Calculated properties

| formula | case | theory | remark | stiffness coefficient C44 [GPa] | stiffness coefficient C55 [GPa] | stiffness coefficient C66 [GPa] |
|---|---|---|---|---|---|---|
| magnesium-doped Hf0.75Zr0.25O2 in the polar Pca2_1 phase, Mg on 3.12% of cation sites with compensating V_O on 1.56% of O sites | fully relaxed, one Hf23Zr8MgO63 special quasirandom structure (SQS), single-domain, x_1 along the long axis and x_3 along P, with P referenced to fluorite | r2SCAN meta-GGA | not checked against measurements | 88 | 82 | 122 |
| strontium-doped Hf0.5Zr0.5O2 in the polar Pca2_1 phase, Sr on 6.25% of cation sites with compensating V_O on 3.12% of O sites | (001) thin film under +2% epitaxial strain, equal biaxial, one Hf15Zr15Sr2O62 SQS supercell, single-domain, Cartesian 1 along the longest lattice vector of the polar cell, 3 along +P with fluorite as the zero of polarization | r2SCAN+rVV10 | not checked against measurements | 80 | 60 | 85 |
| polar orthorhombic HfO2 (space group Pca2_1) with 6.25% of the cations replaced by Y and 3.12% by W | fully relaxed, one Hf29Y2WO64 special quasirandom structure (SQS), single-domain, x_1 along the long axis and x_3 along P, with P referenced to fluorite | DFT-LDA | not checked against measurements | 93 | 97 | 137 |
| terbium-doped Hf0.5Zr0.5O2 in the polar Pca2_1 phase, Tb on 6.25% of cation sites with compensating V_O on 1.56% of O sites | fully relaxed, one Hf15Zr15Tb2O63 special quasirandom structure (SQS), single-domain, x_1 along the long axis and x_3 along P, with P referenced to fluorite | HSE06 hybrid DFT | not checked against measurements | 88 | 75 | 113 |
| polar orthorhombic (space group No. 29) ZrO2 with Sr on 3.12% of cation sites, compensating V_O on 1.56% and uncompensated V_O on 3.12% of O sites | fully relaxed, one Zr31SrO61 special quasirandom structure (SQS), single-domain, x_1 along the long axis and x_3 along P, with P referenced to fluorite | HSE06 hybrid DFT | not checked against measurements | 81 | 71 | 103 |
| La- and F-doped o-HfO2 (Pca2₁), La on 12.5% of cation sites and F on 6.25% of anion sites | fully relaxed, one Hf28La4O60F4 special quasirandom structure (SQS), single-domain, x_1 along the long axis and x_3 along P, with P referenced to fluorite | DFT (PBEsol) | not checked against measurements | 78 | 78 | 100 |
| scandium-doped ZrO2 in the polar Pca2_1 phase, Sc on 12.5% of cation sites with compensating V_O on 3.12% of O sites | (111) thin film under 0% epitaxial strain, equal biaxial, one Zr28Sc4O62 SQS supercell, single-domain, Cartesian 1 along the longest lattice vector of the polar cell, 3 along +P with fluorite as the zero of polarization | r2SCAN+rVV10 | not checked against measurements; the polar phase is strongly distorted | 61 | 56 | 83 |
| polar Pca2₁ phase of HfO2 with 12.5 cat.% Y and compensating vacancies on 3.12% of O sites, the Y filling adjacent cation planes perpendicular to b in turn | unstressed Hf28Y4O62 supercell, single-domain, long axis labelled 1, positive 3 along the polarization relative to the fluorite parent phase | DFT (PBEsol) | not checked against measurements | 76 | 65 | 100 |